Calculated properties

formula & space group & case & method & remark & result & experimental value \\
\hline
CuSe (copper monoselenide) & No. 216 & (110) slab, 9.6 Å slab & PBE+D4 & - & surface energy per unit area 0.66 J m-2 & - \\
TaW$_{2}$Si$_{6}$ & No. 69 & - & GGA-PBE & - & DOS near E$_{F}$ (about ±0.4 eV) 0.246 states/eV per atom & - \\
SnSiO$_{4}$ & No. 65 & - & PBE0@PBE & - & calculated energy band gap 4.40 eV & - \\
CoNiGeSi & Pmc21 & - & GGA-PBEsol & - & DOS near E$_{F}$ (about ±0.2 eV) 0.333 states/eV per atom & - \\
monoclinic InGaO$_{3}$ & No. 12 & (100) slab, 19.0 Å slab & HSE06@PBE & - & ionization potential 7.91 eV & - \\
Heusler Ni$_{2}$MnSn & No. 225 & Mg$_{\mathrm{Mn}}$ center, 25% Mg substitution & GGA-PBEsol & - & DOS near E$_{F}$ (about ±0.4 eV) 0.585 states/eV per atom; spin polarization near the Fermi level -17.26 %; net spin magnetization integrated over the cell 11.66 μB; maximum site-projected spin moment 3.386 μB & - \\
CuPt-ordered GaAlAs2 & R3m & (11-20) surface, 6.1 Å film & PBE+D3(BJ) & doubtful: it includes the strain energy of another functional's geometry & surface energy per unit area 0.91 J m-2 & - \\
C11b tungsten disilicide & - & (001) slab, 15.7 Å slab & AM05 & - & DOS near E$_{F}$ (about ±0.2 eV) 0.358 states/eV per atom & - \\
Pd$_{3}$NiGe$_{2}$Si$_{2}$ & No. 6 & - & MACE-MPA-0 (machine-learned potential) & - & mean atomic volume 14.9 Å^3/atom & - \\
HfGeO$_{4}$ (hafnium germanate) & No. 65 & (100) slab, 9.8 Å slab & optB86b-vdW & - & EA 7.33 eV & - \\
ScInN$_{2}$ & No. 123 & (110) slab, 11.3 Å slab & HSE & - & calculated minimum direct band gap 1.776 eV & - \\
rutile titania & - & (100) slab, 4.6 Å slab & DFT-LDA & doubtful: it includes the strain energy of another functional's geometry & surface energy per unit area 0.99 J m-2 & TiO2 (rutile, P42/mnm): mean surface energy 2.2 J/m² (surface enthalpy) \\